LaSb<sub>5</sub>O<sub>12</sub> in R-3m, rhombohedral, C<sub>O</sub>, Wyckoff position 18h (0.12, 0.88, 0.13) / HSE06 / ε(+4/+2) − E<sub>v</sub> 1.74 eV / E<sub>c</sub> − ε(+4/+2) 2.96 eV / ε(+2/+1) − E<sub>v</sub> 2.33 eV / E<sub>c</sub> − ε(+2/+1) 2.37 eV / ε(−1/−2) − E<sub>v</sub> 3.64 eV / E<sub>c</sub> − ε(−1/−2) 1.06 eV
Ti<sub>5</sub>Ga<sub>2</sub>C<sub>3</sub> in R-3m, rhombohedral, (0001)-oriented surface, Ti-terminated, with C beneath / r2SCAN / WF 4.74 eV
monoclinic Cu2MgSiTe3S in Cm, Al replacing Mg (Al(Mg)) / r²SCAN+rVV10 with HSE06 band edges / number of singly occupied orbitals in the +1 charge state 0.00 / number of singly occupied orbitals in the 0 charge state 1
K<sub>3</sub>NS<sub>2</sub>O<sub>6</sub>·H<sub>2</sub>O in P-1, triclinic, (010)-oriented surface, OH-terminated, with O beneath, from the bulk band edges / r2SCAN / electron affinity (EA) 0.37 eV
TaW in P4/nmm, (001) surface, ending in Ta over W / r2SCAN / directionally averaged tensile surface stress 2.7 N/m
Zr3NbC4 in R-3m, (0001) surface, ending in half a plane of Nb over C / r2SCAN / outward shift δz of outer Nb atoms with respect to mid-slab -0.29 Å
2H-molybdenum disulphide in P6<sub>3</sub>/mmc, hexagonal, C<sub>S</sub>–Re<sub>Mo</sub> / r2SCAN / E(d = 3.98 Å) − E(nearest pair) for q = -1 (lowest found) 0.36 eV / E(d = 4.61 Å) − E(nearest pair) for q = -1 (lowest found) 0.78 eV / E(d = 5.08 Å) − E(nearest pair) for q = -1 (lowest found) 0.36 eV
NdBi2O4Cl in P4/mmm, (001) surface, ending in half a plane of Cl over Bi / r2SCAN (remark: 4f levels left out) / directionally averaged tensile surface stress 0.0 N/m